Hg4SSeTe2 in P-42m, tetragonal; PET-MAD-S 1.6 (machine-learned potential); G_Hill: 12.42 GPa; Hill-averaged Young's modulus: 34.05 GPa; c11: 52.56 GPa; c12: 39.82 GPa; c13: 39.26 GPa; c33: 52.78 GPa
V6CO2 in P-31m, trigonal; MACE-MPA-0 (machine-learned potential); G_Hill: 37.02 GPa; Hill-averaged Young's modulus: 101.6 GPa; c11: 177.7 GPa; c12: 84.49 GPa; c13: 129.7 GPa; c33: 157.2 GPa
La2Al2S in R-3m, rhombohedral; PET-MAD-S 1.6 (machine-learned potential); G_Hill: 36.89 GPa; Hill-averaged Young's modulus: 93.28 GPa; c11: 118.5 GPa; c12: 43.06 GPa; c13: 43.35 GPa; c33: 98.88 GPa
Hf2Ta3VC6 in P3m1, trigonal; PET-OMAD-S (machine-learned potential); G_Hill: 178.9 GPa; Hill-averaged Young's modulus: 442.5 GPa; c11: 505.9 GPa; c12: 148.4 GPa; c13: 185.3 GPa; c33: 467.9 GPa
MgCd3Se2Te2 in Cmm2, orthorhombic; PET-OMAD-S (machine-learned potential); G_Hill: 13.00 GPa; Hill-averaged Young's modulus: 35.45 GPa; Hill-averaged Poisson ratio: 0.364; vL (polycrystal): 3.407 km s⁻¹; speed of sound (shear waves, polycrystal): 1.575 km s⁻¹; ΘD (elastic): 168.7 K
Y2PdRh in P4/mmm, tetragonal; PET-OMAD-S (machine-learned potential); G_Hill: 31.44 GPa; Hill-averaged Young's modulus: 85.37 GPa; c11: 135.4 GPa; c12: 83.94 GPa; c13: 79.98 GPa; c33: 142.1 GPa
La2PtGa in Amm2, orthorhombic; SevenNet-l3i5 (machine-learned potential); G_Hill: 11.85 GPa; Hill-averaged Young's modulus: 33.39 GPa; Hill-averaged Poisson ratio: 0.409; vL (polycrystal): 3.012 km s⁻¹; speed of sound (shear waves, polycrystal): 1.183 km s⁻¹; ΘD (elastic): 133.7 K
NaO3 in P21; MACE-MPA-0 (machine-learned potential); G_Hill: 4.29 GPa; Hill-averaged Young's modulus: 11.82 GPa; Hill-averaged Poisson ratio: 0.379; vL (polycrystal): 3.340 km s⁻¹; speed of sound (shear waves, polycrystal): 1.475 km s⁻¹; ΘD (elastic): 201.2 K
Ti5Ru4Al in P4/mmm, tetragonal; MACE-MPA-0 (machine-learned potential); G_Hill: 76.98 GPa; Hill-averaged Young's modulus: 202.6 GPa; c11: 325.0 GPa; c12: 123.0 GPa; c13: 139.7 GPa; c33: 221.2 GPa
Cd6TeSe5 in Cm, monoclinic; DFT-PBEsol; G_Hill: 14.81 GPa; Hill-averaged Young's modulus: 40.40 GPa; ω_max(Γ) of the simulation cell: 190.4 1/cm; excess enthalpy over a mechanical mixture of R3m CdSe and R3m CdTe: 8.579 meV/atom; Hill-averaged Poisson ratio: 0.364; vL (polycrystal): 3.488 km s⁻¹
BaSrPdAg in F-43m, cubic; PET-OMat-S (machine-learned potential); G_Hill: 13.53 GPa; Hill-averaged Young's modulus: 35.51 GPa; c11: 53.86 GPa; c12: 20.43 GPa; c44: 11.74 GPa; Hill-averaged Poisson ratio: 0.312
In3Al2P4As in R3m, rhombohedral; GFN1-xTB (tight binding); G_Hill: 25.28 GPa; Hill-averaged Young's modulus: 67.35 GPa; c11: 104.0 GPa; c12: 50.12 GPa; c13: 43.77 GPa; c33: 118.3 GPa
LaAuGa2 in R-3m; PET-OMAD-S (machine-learned potential); G_Hill: 28.08 GPa; Hill-averaged Young's modulus: 75.08 GPa; c11: 144.4 GPa; c12: 61.52 GPa; c13: 61.55 GPa; c33: 75.68 GPa
Ti2N2O in I4/mmm, tetragonal; PET-MAD-S 1.6 (machine-learned potential); G_Hill: 44.35 GPa; Hill-averaged Young's modulus: 121.9 GPa; c11: 192.0 GPa; c12: 168.1 GPa; c13: 116.0 GPa; c33: 275.4 GPa
Hg3ZnSe3Te in R3m, rhombohedral; optPBE-vdW; G_Hill: 12.72 GPa; Hill-averaged Young's modulus: 34.52 GPa; c11: 59.23 GPa; c12: 29.37 GPa; c13: 28.95 GPa; c33: 69.99 GPa
Rb2MgCdF6 in Fm-3m, cubic; DFT-PBEsol; G_Hill: 33.64 GPa; Hill-averaged Young's modulus: 86.65 GPa; c11: 125.5 GPa; c12: 39.39 GPa; c44: 28.51 GPa
Fe2Mn5CoAl4 in I4mm, tetragonal; MACE-MPA-0 (machine-learned potential); G_Hill: 72.97 GPa; Hill-averaged Young's modulus: 185.1 GPa; ω_max(Γ) of the simulation cell: 328.8 1/cm; excess enthalpy over a mechanical mixture of P4/mmm FeCo3Al2 and P4/mmm FeMn3Al2: 23.75 meV/atom; Hill-averaged Poisson ratio: 0.268; vL (polycrystal): 6.064 km s⁻¹
Mg2Ga2S2Se3 in P-3m1, trigonal; PET-OMat-S+D3(BJ) (machine-learned potential); G_Hill: 21.61 GPa; Hill-averaged Young's modulus: 54.78 GPa; c11: 96.22 GPa; c12: 34.05 GPa; c13: 15.22 GPa; c33: 53.54 GPa
TaNb2AsBi2 in Imm2, orthorhombic; DFT-PBEsol; G_Hill: 55.27 GPa; Hill-averaged Young's modulus: 146.2 GPa; Hill-averaged Poisson ratio: 0.322; vL (polycrystal): 4.283 km s⁻¹; speed of sound (shear waves, polycrystal): 2.193 km s⁻¹; ΘD (elastic): 266.4 K
ZrOTe in P4/nmm, tetragonal; PET-OMAD-S (machine-learned potential); G_Hill: 25.27 GPa; Hill-averaged Young's modulus: 65.09 GPa; c11: 190.0 GPa; c12: 71.67 GPa; c13: 16.48 GPa; c33: 35.58 GPa
AuSbO4 in C2/c, monoclinic; DFT-r2SCAN; G_Hill: 24.32 GPa; Hill-averaged Young's modulus: 61.02 GPa; Hill-averaged Poisson ratio: 0.254; vL (polycrystal): 3.390 km s⁻¹; speed of sound (shear waves, polycrystal): 1.946 km s⁻¹
TaV3Pt4Al4 in P-43m, cubic; DFT-PBEsol; G_Hill: 69.60 GPa; Hill-averaged Young's modulus: 184.1 GPa; ω_max(Γ) of the simulation cell: 344.4 1/cm; excess enthalpy over a mechanical mixture of F-43m TaPtAl and F-43m VPtAl: 10.39 meV/atom; Hill-averaged Poisson ratio: 0.323; vL (polycrystal): 5.160 km s⁻¹
Ag4Cd2InGa in Cmmm, orthorhombic; PET-OMat-S (machine-learned potential); G_Hill: 10.66 GPa; Hill-averaged Young's modulus: 30.27 GPa; Hill-averaged Poisson ratio: 0.419; vL (polycrystal): 2.929 km s⁻¹; speed of sound (shear waves, polycrystal): 1.092 km s⁻¹; ΘD (elastic): 137.1 K
K2SrCd2S4 in C2/m, monoclinic; DFT-PBEsol; G_Hill: 12.33 GPa; Hill-averaged Young's modulus: 31.89 GPa; Hill-averaged Poisson ratio: 0.293; vL (polycrystal): 3.429 km s⁻¹; speed of sound (shear waves, polycrystal): 1.855 km s⁻¹
MgTa2C in R3m, rhombohedral; MACE-MPA-0 (machine-learned potential); G_Hill: 56.71 GPa; Hill-averaged Young's modulus: 149.3 GPa; c11: 256.6 GPa; c12: 112.5 GPa; c13: 78.14 GPa; c33: 191.6 GPa
ScIn2Ga2N5 in R3m, rhombohedral; MACE-MPA-0 (machine-learned potential); G_Hill: 42.38 GPa; Hill-averaged Young's modulus: 113.7 GPa; c11: 196.7 GPa; c12: 85.53 GPa; c13: 69.38 GPa; c33: 234.1 GPa
BaAgInSn2 in Imm2; PET-MAD-S 1.6 (machine-learned potential); G_Hill: 20.24 GPa; Hill-averaged Young's modulus: 53.02 GPa; Hill-averaged Poisson ratio: 0.310; vL (polycrystal): 3.266 km s⁻¹; speed of sound (shear waves, polycrystal): 1.716 km s⁻¹; ΘD (elastic): 186.2 K
Mg2Hf2Zr in I4/mmm, tetragonal; PET-OMAD-S (machine-learned potential); G_Hill: 31.35 GPa; Hill-averaged Young's modulus: 81.58 GPa; c11: 128.8 GPa; c12: 20.47 GPa; c13: 58.18 GPa; c33: 84.75 GPa
SrCuCl4 in I4/mcm, tetragonal; DFT-PBEsol (remark: not the ground state); G_Hill: 10.33 GPa; Hill-averaged Young's modulus: 28.47 GPa; c11: 54.29 GPa; c12: 28.63 GPa; c13: 29.06 GPa; c33: 68.97 GPa
AgAl7 in P2/m, monoclinic; MACE-MPA-0 (machine-learned potential); G_Hill: 23.59 GPa; Hill-averaged Young's modulus: 64.59 GPa; Hill-averaged Poisson ratio: 0.369; vL (polycrystal): 5.525 km s⁻¹; speed of sound (shear waves, polycrystal): 2.519 km s⁻¹; ΘD (elastic): 331.6 K
B2 ScCu in Pm-3m; PET-OMAD-S (machine-learned potential); G_Hill: 40.73 GPa; Hill-averaged Young's modulus: 106.2 GPa; c11: 126.0 GPa; c12: 72.51 GPa; c44: 53.98 GPa; Hill-averaged Poisson ratio: 0.304
Mg3Pt2AuGa3 in P-62m, hexagonal; PET-MAD-S 1.6 (machine-learned potential) (remark: doubtful: it relaxed to a cell whose proportions differ from the given one's by over 8%); G_Hill: 21.69 GPa; Hill-averaged Young's modulus: 60.22 GPa; c11: 108.3 GPa; c12: 82.64 GPa; c13: 78.42 GPa; c33: 112.7 GPa